When antipolar orthorhombic (Pbca) Hf0.5Zr0.5O2 with Ti on 6.25% of the cation sites (clamped to the polar phase's (001) plane at +2% biaxial strain, in its own lowest orientation, one quasi-random Hf15Zr15Ti2O64 cell) is calculated with r²SCAN+rVV10, the average effective coordination number of Ti is 6.1, the average bond length l$_{av}$ of Ti is 2.048 Å, the average effective coordination number of Hf is 6.8, the average bond length l$_{av}$ of Hf is 2.147 Å, the average effective coordination number of Zr is 6.8 and the average bond length l$_{av}$ of Zr is 2.159 Å.
When Si randomly substituted for Ni in Ni$_2$Si (Pnma) (12.0 defects per 100 lattice sites, i.e. 18% of the Ni sublattice) is calculated with DFT-PBEsol (remark: many defects may have changed form on relaxing; a cell changed shape, which a film might not allow), the shortest Si–Si distance is 2.35 Å, the closest Si···Ni contact is 2.21 Å and the shortest Ni–Ni distance is 2.40 Å.
We ran LDA on r²SCAN geometries on slip by [100] on (010) in PdGe (Pnma) (between atomic planes 1.78 Å apart, axes b < a < c) (remark: not checked against measurements) and found that its unstable stacking-fault energy, relaxed only along the normal is 1416 mJ/m².
We ran r²SCAN+rVV10 on clean NiAl(110) with adsorbed W(CO)$_6$ (molecularly adsorbed at 1.08 per nm²) (remark: this method missed its lab check; at best metastable, as a reacted form is lower in r2SCAN+rVV10) and found that its adsorption energy E$_{ads}$ (negative = exothermic) is -0.96 eV.
We ran LDA on rescaled PBEsol geometries on the (3 3 -2) surface of WSi2 (C11b structure, unreconstructed, vicinal to (110), lowest-energy edge termination in PBEsol at midway chemical potentials, whose least coordinated atom is Si with 5 neighbours, with 1 more Si atom per period than the crystal and its terraces would have) (remark: not checked against measurements) and found that its surface formation energy (chemical potentials midway between the pure elements' limits) is 2.5 J/m2.
When an In atom (neighbours O at 2.07, 2.07, 2.09 and 2.13 Å; H at 2.28 Å; nearest metal Zn at 3.22 Å; 2.28 Å from the defect) at interstitial H (charge 0; as H on metal; nearest metals Zn at 1.7 Å, In at 2.3 Å, In at 2.5 Å, In at 3.1 Å and Zn at 3.2 Å) in a-In–Ga–Zn–O with cation ratio In:Ga:Zn = 5:1:6 is calculated with DFT-r2SCAN (remark: a learned potential made the glass; the structure isn't a minimum in HSE06; this method's Ga and In couplings were 30 to 70% too small in two measured radicals; the isotropic part lacks core polarization; this form is never the stable one in HSE06), the ¹¹⁵In hyperfine tensor average (A$_{xx}$ + A$_{yy}$ + A$_{zz}$)/3 is -169 MHz, the ¹¹⁵In hyperfine interaction along the principal axis of weakest coupling is -160 MHz, the principal hyperfine parameter A$_{ii}$ of ¹¹⁵In (second largest in magnitude) is -173 MHz and the principal ¹¹⁵In hyperfine coupling constant of greatest magnitude is -175 MHz.
When a Ge$_\text{i}$ center in m-ZrO$_2$ (most stable configuration on the diffusion path) is calculated with DFT-r2SCAN (remark: a rival form or path lies close; not checked against measurements), the minimum eigenvalue of the elastic dipole tensor P(q = +4), electron chemical potential at the VBM (positive for a defect that expands the host) is 1.6 eV, the intermediate principal double-force moment of the defect (elastic dipole, positive = expansive), charge +4, Fermi level at the top of the valence band is 14.1 eV and the P$_{max}$(q = +4, E$_F$ = E$_{VBM}$), largest eigenvalue of the elastic dipole tensor (positive = expansion) is 25.8 eV.
We ran r²SCAN+rVV10 on the reaction [CH3O3S]* + HfCl4 → Cl* + [CH3O3S]HfCl3* at a full inhibitor layer of methanesulfonic acid (bound by MeSO3H → CH3SO3* + ½ H2; 6.1 per nm²) on clean (110) facet of W (1.48 nm² surface unit cell) (remark: not checked against measurements; a product has no bond to the surface, and might desorb) and found that its E(adsorbed products) − E(separated reactants) is -0.23 eV.
We ran rev-vdW-DF2 on the reaction CH3CHCH* → CH3CCH* + H* on Ni/Si-terminated NiSi(111) (remark: this method missed its lab check) and found that its activation barrier relative to the adsorbed reactant is 1.28 eV.
When the etch step HBr(g) → Br (on 1 Al) + H (on 1 N) (HBr splitting its H-Br bond, starting over Al and N) on uncovered AlN (10$\bar{1}$0) crystal face (0.93 nm² supercell) is calculated with r²SCAN+rVV10, the zero-point energy correction to the reaction energy relative to the separated reactants is 0.17 eV.
We ran LC-ωPBE-D3(BJ)/SMD//B3LYP-D4 on the reaction in water of the HF2⁻ anion with the silicon nitride model compound SiF3-NHSi(OH)3 to break the Si–N bond (3 additional explicit water molecules, 1 M etchant, associative mechanism) (remark: this method missed its lab check; the vibrations don't confirm a saddle) and found that its ΔG at 25 °C from the separated reactants to the first transition state (Si–F bond formation with hydrogen transfer) is 21.2 kJ mol⁻¹.
When a F$_\text{O}$ center in rutile GeO$_2$ (P4$_2$/mnm) (defect charge +1, concentration 1e20 cm⁻³, carrier-phonon scattering not included) is calculated with PBEsol (partly with r²SCAN force constants) + T-matrix and Boltzmann transport (remark: the same calculation in r2SCAN missed its lab check on dopants that give free carriers; the defect's scattering is probably a little low), the mean phonon-defect scattering rate at 1.5 THz (force-constant perturbation only) is 0.13 ns⁻¹, the mean phonon-defect scattering rate at 2 THz (force-constant perturbation only) is 0.45 ns⁻¹, the mean phonon-defect scattering rate at 3 THz (force-constant perturbation only) is 3.1 ns⁻¹, the mean phonon-defect scattering rate at 4 THz (force-constant perturbation only) is 15 ns⁻¹, the mean phonon-defect scattering rate at 6 THz (force-constant perturbation only) is 29 ns⁻¹ and the mean phonon-defect scattering rate at 8 THz (force-constant perturbation only) is 41 ns⁻¹.
When Sc-doped polar orthorhombic HfO$_2$ (Pca2₁) with Sc on 6.25% of cation sites and charge-compensating vacancies on 1.56% of O sites ((001) film, +2% biaxial strain, Hf$_{30}$Sc$_2$O$_{63}$ SQS cell, single domain, axis 1 = long axis, axis 3 ∥ P (fluorite reference)) is calculated with DFT-r2SCAN (remark: not checked against measurements), the piezoelectric modulus e$_{33}$ is -1.90 C/m², the piezoelectric modulus e$_{31}$ is -3.22 C/m², the piezoelectric modulus e$_{32}$ is -1.79 C/m², the piezoelectric modulus e$_{15}$ is -0.63 C/m² and the piezoelectric modulus e$_{24}$ is 0.36 C/m².
We ran optB88-vdW//r²SCAN+rVV10 on the reaction SiMe3(NMe2) → SiMe3* + NMe2* (opening one of the surface's Si-O bonds; SiMe3(NMe2) = (dimethylamino)trimethylsilane) on α-cristobalite SiO$_2$(101) at a coverage of 4.9 Cl nm⁻² (1.63 nm² surface unit cell) (remark: r2SCAN+rVV10 missed its lab check on barriers) and found that its activation energy E$_a$ referenced to the adsorbed state is 2.79 eV and its E$_{TS}$ relative to the separated reactants is 2.21 eV.
When Te on Si's site in diamond cubic Si (Fd-3m) (charge +1, spin 1/2, about Td symmetry, nucleus: Si with 4 Si at 2.36 Å, 4.49 Å from the atom with the most spin, mean of 6 alike) is calculated with PBEsol on HSE06 geometries (remark: probably depends on the cell's size; sensitive to the k-mesh), the spin density integrated over the atom's Voronoi cell is 0.002 electrons.
When wurtzite ZnO alloyed with Na and In at 4.17% and 4.17% of the cation sites, respectively (stress-free, Zn$_{44}$Na$_2$In$_2$O$_{48}$ SQS supercell, one configuration) is calculated with DFT (LDA) (remark: not checked against measurements), the longitudinal sound velocity v$_{33}$^D is 6.33 km s⁻¹.
We ran ωB97X-D3(BJ) on the gas-phase oxidative addition Pt(CH2CHCH2)2 + HI → PtH(CH2CHCH2)2I and found that its Hirshfeld charge of Pt in the first reactant is 0.27 e, its r(I-H) for the reacting bond of reactant 2 is 1.61 Å, its I–H Mayer bond order in the second reactant (reacting bond) is 0.99 and its Hirshfeld atomic charge q(I) in the second reactant is -0.06 e.
When (cyclopentadienyl)tris(dimethylamido)hafnium adsorbed on amorphous Ta2O5 with 4.7 OH per nm² (1.27 nm² cell) is calculated with r²SCAN+rVV10 (remark: not checked against measurements; one patch of a glass that a learned potential made; the slab has a lower form), the molecular adsorption energy (negative if bound) is -2.04 eV.
When the gas-phase electron-impact dissociative ionization MnBr(CO)5 + e⁻ → Br⁺ + Mn(CO)5 + 2e⁻ is calculated with B2GP-PLYP-D3(BJ)//ωB97X-D3(BJ) (remark: not checked against measurements; the double hybrid and the other functionals disagree), the minimum energy thermochemically required for the reaction at 0 K is 13.79 eV.
We ran DD-PBE0 on HSE06 geometries on C on Si's site next to interstitial H in 4H-SiC (P63mc) (4H polytype, charge 0, spin 1/2, on the hexagonal site of Si, about Cs symmetry, nucleus: Si with 4 C at 1.88 to 1.90 Å, 2.62 Å from the atom with the most spin, mean of 2 alike) and found that its spin density integrated over the atom's Voronoi cell is 0.036 electrons.
When the gas-phase oxidative addition of Si2H6 to RhCl(PF3)2 to form Rh(SiH3)2Cl(PF3)2 is calculated with PW6B95-D3(BJ)//ωB97X-D3(BJ) (remark: the same calculation in ωB97M-V missed its lab check on transition metals' reaction enthalpies; the bond is only partly broken in the product), the enthalpy change from reactants to products at 298 K is -127.7 kJ mol⁻¹.
We ran RPBE on delta′-Al3Li (Pm-3m) (remark: not checked against measurements) and found that its combined area of the spin-up and spin-down Fermi surfaces is 37.4 Å⁻², its Fermi velocity averaged over the Fermi surface is 12.3 ×10⁵ m/s and its density of states at the Fermi level is 0.326 states/(eV atom).
When a 5-atom Au cluster on bare TiC(100) (lowest form found, unreacted with the surface) is calculated with r²SCAN+rVV10 (remark: this method missed its lab check), the average adatom–adatom binding energy per atom of the cluster, isolated-adatom reference (positive = attractive) is 0.73 eV, the detachment energy of one atom to an isolated adatom is 1.02 eV, the energy per atom relative to the bulk metal is 0.65 eV, the per-atom atomization energy of the supported cluster, to free atoms and the bare surface is 3.17 eV and the reaction energy for dissociation into adsorbed fragments of 3 and 2 atoms is 1.07 eV.
We ran scalar-relativistic r²SCAN on an isolated pair of neutral Ti and La atoms (lowest electronic state found, spin-unrestricted) (remark: spin-contaminated, so the true ground state's may differ) and found that its net number of unpaired spins at a separation of 0.45 Å is 3 and its net number of unpaired spins at a separation of 2.2 Å is 3.
We ran DD-PBE0 on HSE06 geometries on H$_\text{i}$–H$_\text{i}$ in beta-Si$_3$N$_4$ (P6$_3$/m) (charge -1, spin 1/2, about Cs symmetry, nucleus: Si with 4 N at 1.71 to 1.73 Å, 3.13 Å from the atom with the most spin, mean of 2 alike) (remark: this charge is never the stable one) and found that its spin density integrated over the atom's Voronoi cell is 0.022 electrons.
We ran transition-state theory on RPBE//r²SCAN+rVV10 on the reaction AsH3(g) → AsH2* + H* (dissociative adsorption; AsH2 goes to the Si atom and H to the Ge atom) at the two atoms of one dimer (bare Si and bare Ge) on clean Si(001)-2x1 (surface cell area 2.36 nm²) (remark: r2SCAN+rVV10 missed its lab check on barriers) and found that its lg(r/s⁻¹) per free surface site, gas → TS, 1 Torr, 400 °C is 0.3, its lg(r/s⁻¹) per free surface site, gas → TS, 1 Torr, 600 °C is 0.8, its lg(r/s⁻¹) per free surface site, gas → TS, 1 Torr, 800 °C is 1.2, its lg(r/s⁻¹) per free surface site, gas → TS, 1 Torr, 1000 °C is 1.4, its log10[k(400 °C)/s⁻¹], starting from the adsorbed state is 7.9 and its log10[k(600 °C)/s⁻¹], starting from the adsorbed state is 9.0.
When the transition state of the gas-phase protolysis Si(CH3)3(N(CH3)2) + HCl → SiCl(CH3)3 + HN(CH3)2 (singlet path) is calculated with ωB97X-D3(BJ), the distance between the H and N atoms of the bond being made is 1.02 Å and the forming-bond H-N Mayer BO is 0.91.
When RhH(PF$_3$)$_4$ on the (111) surface of rhodium precovered with 5.1 phosphorus atoms per nm² (1.57 nm² surface supercell) is calculated with optB88-vdW//rev-vdW-DF2 (remark: the same calculation in rev-vdW-DF2 missed its lab check on clean surfaces), the E$_{ads}$ (negative if bound) is -0.78 eV.
We ran CCSD(T)//ωB97X-D3(BJ) on the gas-phase reaction between SiHCl$_3$ and atomic H yielding SiHCl$_2$ and HCl by abstraction (remark: the same calculation in ωB97M-V missed its lab check on activation energies) and found that its activation enthalpy ΔH‡ at 298 K for the doublet pathway from isolated reactants is 79.5 kJ mol⁻¹.
We ran DFT-r2SCAN on low-density amorphous InGaZnO$_4$ (5.53 g/cm³) with one O atom replaced by N (charge 0, with N bonded to Zn at 1.88 Å, Ga at 1.91 Å, Zn at 1.95 Å) (remark: a learned potential made the glass) and found that its Bader charge on that N atom is -1.13 e.
We ran LDA on r²SCAN+rVV10 geometries on a freestanding Hf$_{0.5}$Zr$_{0.5}$O$_2$ membrane with (001) faces and 6 cation layers, derived from the polar oIII polymorph (Pca2_1) (P$_s$ along c, interleaved Hf and Zr atomic layers, each surface carrying 1 H$_2$O and the positive one donating 1 H⁺ to the negative one, counts per 26 Å² cell) (remark: not checked against measurements) and found that its surface formation energy (mean of both faces, relative to the crystal and free H2O at 0 K) is 0.6 J/m2, its excess energy over the bulk monoclinic (P21/c) polymorph and free H$_2$O molecules at 0 K is 218.2 meV per cation and its bulk energy difference ΔE, parent phase minus monoclinic (P21/c) phase is 43.9 meV per cation.
We ran HSE06 on r²SCAN geometries on a Zn atom (neighbours O at 1.92, 1.94 and 1.96 Å; H at 1.63 Å; nearest metal Zn at 2.85 Å; 1.63 Å from the defect) at interstitial H (charge 0; as H on metal; nearest metals Zn at 1.6 Å, Zn at 1.7 Å, Zn at 2.8 Å, In at 2.9 Å and Zn at 3.4 Å) in amorphous In-Zn mixed oxide with a molar In-to-Zn ratio of 1:3 (remark: a learned potential made the glass; the structure isn't a minimum in HSE06; the isotropic part lacks core polarization; this form is never the stable one in HSE06) and found that its isotropic ⁶⁷Zn hyperfine coupling constant is -91.0 MHz, its ⁶⁷Zn hyperfine principal value (smallest in magnitude) is -76.0 MHz, its intermediate-magnitude principal component of the zinc-67 hyperfine interaction is -80.0 MHz and its ⁶⁷Zn hyperfine principal value (largest in magnitude) is -115 MHz.